Simulation summary

crystal & case & functional & remark & molecular E$_{ads}$, negative for exothermic adsorption [eV] \\
\hline
bare (110) face of molybdenum & methanethiol adsorbed, surface cell area 1.12 nm² & RPBE//r2SCAN+rVV10 & not checked against measurements & -0.87 \\
non-crystalline TiO$_2$ with 4.1 surface OH groups per square nanometer & MoO2Cl2 adsorbed on a full inhibitor layer of butanethiol (bound by BuSH + OH* → C4H9S* + H2O; 2.7 per nm²), surface cell area 1.46 nm² & rev-vdW-DF2//r2SCAN+rVV10 & not checked against measurements; one patch of a glass that a learned potential made & -1.12 \\